DFT results

ScZr3Cd4 in I4/mmm by r2SCAN meta-GGA => formation energy -0.2 eV per atom
6H hexagonal perovskite Ba3SrTa2O9 by PBE0 => formation energy -3.1 eV per atom
ZrAlSb in Pnma by DFT (PBEsol) => formation energy -0.5 eV per atom
ZrCu in Pm-3m by DFT (PBE) => formation energy -0.1 eV per atom
CaY2Sn2 in P4/mbm by DFT (PBE) => formation energy -0.7 eV per atom
RhIr in P4/mmm by r2SCAN meta-GGA => formation energy 0.0 eV per atom
RaCaH3 in Pm-3m by r2SCAN meta-GGA => formation energy -0.5 eV per atom
Ba3SnO in P6_3/m by HSE06 hybrid DFT => formation energy -1.5 eV per atom